First-principles data

r2SCAN+rVV10 gives a single Mo adatom on Cu(100) with Zn in a quarter of its top layer (remark: the added element's arrangement is assumed) a distance to the nearest Cu atom (at its lowest site) of 2.58 Å, a height above the clean surface's outermost atom (at its lowest site) of 1.88 Å, a Bader charge (at its lowest site) of 0.33 e and a magnitude of its Hirshfeld spin moment (at its lowest site) of 4.08 μB.